{"formula": "Cu2GeO4Pb", "sg": "No. 164", "xc": "PBE", "E_f [eV/atom]": -0.73}
{"formula": "HfTiMoN3", "sg": "P3m1", "xc": "PW91", "E_f [eV/atom]": -1.23}
{"formula": "Cu3In2O6Sc", "sg": "No. 12", "xc": "PBE", "remark": "doubtful: it includes the strain energy of another functional's geometry", "E_f [eV/atom]": -1.47}
{"formula": "LiNaS4Y2", "sg": "No. 2", "case": "ordered variant in P-1", "xc": "LDA", "remark": "doubtful: it includes the strain energy of another functional's geometry", "E_f [eV/atom]": -1.97}